First-principles data

At the LAK on r²SCAN geometries level, an O atom (bonded to 3 In; 3.83 Å from the defect) at interstitial H (charge -1; as a hydroxyl; nearest metals In at 2.5 Å, In at 2.7 Å, Zn at 2.7 Å, In at 2.8 Å and Ga at 3.0 Å) in amorphous oxide with a metal composition of In:Ga:Zn = 2:1:1 (remark: such values missed their lab check; a learned potential made the glass; metals trap two of the electrons, and in HSE06 such forms are almost never as stable as charge +1; includes a lasting rearrangement of the glass) shows a quadrupole coupling C_Q of ¹⁷O of 4.48 MHz.

At the DFT-r2SCAN level, an O atom (bonded to 2 In and 1 Ga; 3.32 Å from the defect) at interstitial H (charge +1; as a hydroxyl; nearest metals In at 2.4 Å, In at 2.6 Å, Ga at 2.9 Å, In at 3.0 Å and Ga at 3.1 Å) in amorphous InGaZnO4 (remark: such values missed their lab check; a learned potential made the glass) shows a quadrupole coupling C_Q of ¹⁷O of 4.59 MHz and a field-gradient asymmetry η of 0.39.